DFT results

compound & space group & system & theory & remark & electron band mass [m₀] \\
\hline
Hf2Zr2S3Se5 & P3m1 & +3% biaxial strain in the (0001) plane & r²SCAN & - & 0.60 \\
Ga3AlPAs3 & Cm & +2.4% biaxial strain in the (010) plane & r²SCAN & - & 0.08 \\
B1 KF & - & - & WC & - & 0.54 \\
Na2TeCl3Br3 & R3m & - & PBE & - & 0.49 \\
Ge2HfN4 & Pm & biaxial ε_∥ = +4.5%, (010) plane & PBE & - & 0.27 \\
BaSc2TiO6 & R32 & - & PBE & - & 1.05 \\
AgScSSe & Cc & - & PBEsol & - & 0.89 \\
Sr2Hf2O5Te & I422 & - & PBEsol & - & 0.73 \\
ordered Mg0.6Zn0.4O & C2/m & biaxial ε_∥ = +0.8%, (001) plane & PBE & - & 0.27 \\
Au2O3 & Fdd2 & +2.4% [001] uniaxial strain & PBEsol & - & 0.95 \\
PdAg2Br4 & P4/mmm & - & PBE & - & 0.63 \\
Cd4P6ICl & C2 & under biaxial strain of +1.6% in the (010) plane, other dimensions fixed & r²SCAN & - & 0.33 \\
Al3BiLa2O9 & P-3m1 & - & PBEsol & doubtful & 0.45 \\
AgRbCl2 & P-3m1 & - & PBEsol & - & 0.35 \\
Al6AsP2Sb3 & Cm & +1.6% [001] uniaxial strain & rSCAN & - & 0.15 \\
CO2 & Ima2 & - & PBE & doubtful & 1.10 \\